Calculated properties

tetragonal O₃SrTi, strontium–oxygen divacancy (Va_Sr–Va_O), charge +1, spin 1/2, on the O site with 4 Sr and 2 Ti at a mean 2.49 Å, about C1 symmetry, nucleus: Ti with 5 O at 1.76 to 1.93 Å, 1.93 Å from the atom with the most spin | DD-PBE0 on HSE06 geometries (remark: this charge is never the stable one; some of the distortion may be the host's own) | A_iso(⁴⁷Ti) 5.24 MHz | A_dip(⁴⁷Ti) (A∥ = A_iso + 2A_dip) -0.08 MHz | ⁴⁷Ti QCC 54.1 MHz | atomic spin population (Voronoi partitioning) -0.039 electrons
m-HfO₂, substitutional Ti on the Hf site (Ti_Hf), charge -1, spin 1/2, about C1 symmetry, nucleus: Ti with 7 O at 2.03 to 2.32 Å, part of the defect and with the most spin | r2SCAN on HSE06 geometries (remark: transition-metal guests' couplings missed their lab check; much of the isotropic part may be the PAW potential's error; the orbital term is left out, and may be large; in a test radical the isotropic part was over 25% off the all-electron value) | A_iso(⁴⁷Ti) 24.2 MHz